First-principles data

Q: What does transition-state theory on r2SCAN+rVV10 give for the reaction O-H* + MoO2(acac)2 → O-MoO2(acac)* + Hacac (MoO2(acac)2 = bis(acetylacetonato)dioxomolybdenum) at a full inhibitor layer of acetylacetone (enol) (bound by Hacac + OH* → C5H7O2* + H2O; 3.6 per nm²), less one molecule per cell, on OH-terminated amorphous Al$_2$O$_3$ (7.2 OH nm⁻²) (cell footprint 1.11 nm², gas pressure set to 10 Pa) (remark: not checked against measurements; crowded by its periodic images; from a constrained structure, not a true saddle; one patch of a glass that a learned potential made; the inhibitors move aside, over an unknown barrier; the slab has a lower form; the top may be a constrained point on the way into the layer; with estimated vibrations)?
A: The k$_B$ T² d ln k/dT for the reaction from the adsorbed state at 250 °C is 1.06 eV, the log₁₀ of the Arrhenius prefactor for the surface reaction starting from the adsorbed state, in s⁻¹, at 250 °C is 10.0 and the log10(k/s⁻¹) from the adsorbed state at 250 °C is -0.2.

Task: estimate the transition-state theory on rev-vdW-DF2//r2SCAN+rVV10 result for isopropoxodimethylaluminium adsorbed on disordered RuO2 layer on Ru(0001), with 3.8 OH per nm² (a model of ruthenium's native oxide) (1.57 nm² cell) (remark: not checked against measurements; a lower, reacted state exists; its electronic state is in doubt; one patch of a glass that a learned potential made; the adsorbed molecule has a nearly broken bond; the reference surface relaxed to a lower form).
Answer: Arrhenius parameter E$_a$ of molecular desorption at 250 °C 2.59 eV, log10(k$_{des}$/s⁻¹) for molecular desorption at 150 °C -9.8, log10(k$_{des}$/s⁻¹) for molecular desorption at 250 °C -3.9, log10(k$_{des}$/s⁻¹) for molecular desorption at 350 °C 0.1 and log10(k$_{des}$/s⁻¹) for molecular desorption at 450 °C 3.0

Q: What does transition-state theory on HSE06-D3(BJ)//r2SCAN+rVV10 give for tricarbonyl(trimethylenemethane)ruthenium adsorbed on a full inhibitor layer of aniline (bound by aniline + OH* → C6H6N* + H2O; 4.3 per nm²) on OH-terminated amorphous InGaZnO$_4$ (6.9 OH nm⁻²) (cell footprint 1.16 nm², gas pressure set to 10 Pa) (remark: not checked against measurements; one patch of a glass that a learned potential made; the slab has a lower form; with estimated vibrations)?
A: The log10 θ$_{mol}$,eq (fractional, non-reactive) at 250 °C is -9.1.

Task: estimate the optB88-vdW//r2SCAN+rVV10 result for (cyclopentadienyl)indium adsorbed on a full inhibitor layer of aniline (bound by aniline → C6H6N* + ½ H2; 2.6 per nm²) on clean Mo(110) surface (A = 1.54 nm² per cell) (remark: not checked against measurements).
Answer: adsorption energy for molecular (undissociated) adsorption, negative if favorable -0.63 eV

Task: estimate the transition-state theory on ωB97M-V//r2SCAN+rVV10 result for the reaction [C6H6O3P]* + Ru(tmm)(CO)3 → [C6H6O3P]Ru(tmm)(CO)2* + CO (Ru(tmm)(CO)3 = tricarbonyl(trimethylenemethane)ruthenium) at a full inhibitor layer of phenylphosphonic acid (bound by PhPO3H2 + OH* → PC6H6O3* + H2O; 3.4 per nm²), less one molecule per cell, on amorphous SiO2 with 4.1 OH per nm² (1.45 nm² cell, gas at 10 Pa) (remark: not checked against measurements; one patch of a glass that a learned potential made; the slab has a lower form; with estimated vibrations).
Answer: base-10 logarithm of the product desorption rate constant in s⁻¹ at 250 °C 13.0

Task: estimate the HSE06-D3(BJ)//r2SCAN+rVV10 result for (cyclopentadienyl)trimethoxohafnium adsorbed on a full inhibitor layer of aniline (bound by aniline + OH* → C6H6N* + H2O; 4.2 per nm²), less one molecule per cell, on OH-terminated amorphous HfO$_2$ (6.7 OH nm⁻²) (A = 1.19 nm² per cell) (remark: not checked against measurements; it binds more strongly between the inhibitors; one patch of a glass that a learned potential made).
Answer: adsorption energy for molecular (undissociated) adsorption, negative if favorable -1.07 eV

Q: What does transition-state theory on r2SCAN+rVV10 give for the reaction Hf(NMe2)4 → C8H23HfN4* + H* (by C-H scission; Hf(NMe2)4 = tetrakis(dimethylamido)hafnium) at a full inhibitor layer of phenol (bound by phenol → C6H5O* + ½ H2; 2.5 per nm²) on clean Ru(0001) surface (cell footprint 1.57 nm², gas pressure set to 10 Pa) (remark: not checked against measurements; with estimated vibrations)?
A: The k$_B$ T² d ln k/dT for the reaction from the adsorbed state at 250 °C is 0.69 eV, the log₁₀ of the Arrhenius prefactor for the surface reaction starting from the adsorbed state, in s⁻¹, at 250 °C is 8.6, the log10(k/s⁻¹) from the adsorbed state at 250 °C is 1.9, the log10 of the back-reaction rate constant in s⁻¹ at 250 °C is 5.8 and the log10 of the reactive sticking probability at 250 °C is -9.3.

Q: What does transition-state theory on rev-vdW-DF2//r2SCAN+rVV10 give for MoCl5 adsorbed on a full inhibitor layer of benzenethiol (bound by PhSH → C6H5S* + ½ H2; 2.0 per nm²), less one molecule per cell, on clean W(110) surface (cell footprint 1.48 nm², gas pressure set to 10 Pa) (remark: not checked against measurements; with estimated vibrations)?
A: The log10 θ$_{mol}$,eq (fractional, non-reactive) at 400 °C is 0.0.

Q: What does transition-state theory on rev-vdW-DF2//r2SCAN+rVV10 give for the reaction HfCl4 → HfCl3* + Cl* at a full inhibitor layer of diethyl disulfide (bound by Et2S2 → 2 C2H5S*; 2.7 per nm²), less one molecule per cell, on clean Cu(111) surface (cell footprint 1.48 nm², gas pressure set to 10 Pa) (remark: not checked against measurements; the inhibitors move aside, over an unknown barrier; the product can fall back, so it assumes a further step that takes 1 s; the reference layer relaxed to a lower form; with estimated vibrations)?
A: The log₁₀ of the net reaction rate per surface site (s⁻¹) at 150 °C, side reactions ignored is -0.4, the log₁₀ of the net reaction rate per surface site (s⁻¹) at 250 °C, side reactions ignored is -0.2 and the log₁₀ of the net reaction rate per surface site (s⁻¹) at 350 °C, side reactions ignored is -0.9.

Q: What does transition-state theory on r2SCAN+rVV10 give for the reaction Mo(NtBu)2(NMe2)* + H2 → MoH(NtBu)(NHtBu)(NMe2)* on wurtzite CoO(0001) with 5.7 bridging OH per nm² (a model of cobalt's native oxide), carrying the product of O-H* + Mo(NtBu)2(NMe2)2 → O-Mo(NtBu)2(NMe2)* + HNMe2 (cell footprint 1.40 nm², gas pressure set to 10 Pa) (remark: not checked against measurements; the product can fall back, so it assumes a further step that takes 1 s; the reference surface relaxed to a lower form)?
A: The log₁₀ of the net reaction rate per surface site (s⁻¹) at 150 °C, side reactions ignored is -9.1, the log₁₀ of the net reaction rate per surface site (s⁻¹) at 250 °C, side reactions ignored is -9.2, the log₁₀ of the net reaction rate per surface site (s⁻¹) at 350 °C, side reactions ignored is -9.5 and the log₁₀ of the net reaction rate per surface site (s⁻¹) at 450 °C, side reactions ignored is -9.7.

Q: What does r2SCAN+rVV10 give for the reaction C2H5O* → C2H4 + OH* at a full inhibitor layer of ethanol (bound by EtOH → C2H5O* + H*; 5.1 per nm²) on clean C54-TiSi$_2$(001) (A = 1.57 nm² per cell) (remark: this method missed its lab check on layers' densities and losses; the slab has a lower form)?
A: The reaction energy to the adsorbed products is 0.78 eV, the overall reaction energy to the desorbed, non-interacting products is 1.20 eV and the energy of desorption of the volatile product is 0.42 eV.

Q: What does transition-state theory on rev-vdW-DF2//r2SCAN+rVV10 give for tricarbonyl(trimethylenemethane)ruthenium adsorbed on a full inhibitor layer of (dimethylamino)trimethylsilane (bound by SiMe3(NMe2) + H* → SiC3H9* + C2H7N; 3.4 per nm²) on Si(100)-(2×1) surface with one OH and one H per dimer and all OH groups aligned on one side of the row (cell footprint 1.18 nm², gas pressure set to 10 Pa) (remark: not checked against measurements; with estimated vibrations)?
A: The log10 θ$_{mol}$,eq (fractional, non-reactive) at 250 °C is -11.2.

Task: estimate the transition-state theory on rev-vdW-DF2//r2SCAN+rVV10 result for the reaction Ru(tmm)(CO)3 → RuC7H6O3* (in which the surface's O-H bond parts; Ru(tmm)(CO)3 = tricarbonyl(trimethylenemethane)ruthenium) at a full inhibitor layer of aniline (bound by aniline + OH* → C6H6N* + H2O; 3.3 per nm²), less one molecule per cell, on hydroxylated (0001) surface of hexagonal La$_2$O$_3$ with 10.0 OH groups per nm² (cell footprint 1.20 nm², gas pressure set to 10 Pa) (remark: not checked against measurements; the slab has a lower form; the surface has many forms, and lower ones may exist; with estimated vibrations).
Answer: k$_B$ T² d ln k/dT for the reaction from the adsorbed state at 250 °C 0.93 eV, log10(k/s⁻¹) from the adsorbed state at 250 °C 3.4 and log10 of the site-normalized forward reaction rate in s⁻¹ at 250 °C, treating the reaction as irreversible -4.9

Q: What does r2SCAN+rVV10 give for the reaction Ru(acac)3 → C15H20O6Ru* + H* (by C-H scission; Ru(acac)3 = tris(acetylacetonato)ruthenium) on clean Pt(111) surface (A = 1.67 nm² per cell)?
A: The lower limit of the transition-state imaginary frequency is 847 cm^-1 and the ZPE correction to E$_{TS}$ (reference: separated reactants) is -0.18 eV.

Q: What does r2SCAN+rVV10 give for the reaction MoOCl3* + H2 → MoHCl3(OH)* on a-WO$_3$ (4.1 OH nm⁻²), modelling the native oxide of tungsten, bearing the surface product of O-H* + MoOCl$_4$ → O-MoOCl$_3$* + HCl (A = 1.46 nm² per cell) (remark: not checked against measurements; one patch of a glass that a learned potential made; the precursor's own reaction is doubtful)?
A: The saddle-point energy relative to the isolated reactants is 1.99 eV and the ΔE$_r$ for forming the adsorbed products from the non-interacting reactants is 0.57 eV.

Task: estimate the ωB97M-V//r2SCAN+rVV10 result for the reaction Ru(EtCp)* + H2 → RuH* + EtCpH on amorphous Ta2O5 with 4.7 OH per nm², carrying the product of O-H* + Ru(EtCp)(dmpd) → O-Ru(EtCp)* + Hdmpd (1.27 nm² cell) (remark: not checked against measurements; from a constrained structure, not a true saddle; one patch of a glass that a learned potential made; the precursor's own reaction is doubtful; the slab has a lower form).
Answer: saddle-point energy relative to the isolated reactants 0.35 eV